When an O atom (bonded to 2 In and 1 Zn; to 3 In without the defect; 1.62 Å from the defect) at an O vacancy (charge +2; the missing O was bonded to 1 In, 1 Ga and 1 Zn; nearest metals Zn at 2.4 Å, In at 2.5 Å, Ga at 2.7 Å, Zn at 3.0 Å and In at 3.2 Å) in amorphous InGaZnO4 of low density (5.53 g/cm³) is calculated with r2SCAN (remark: such values missed their lab check; a learned potential made the glass), the quadrupole coupling C_Q of ¹⁷O is -5.49 MHz and the field-gradient asymmetry η is 0.81.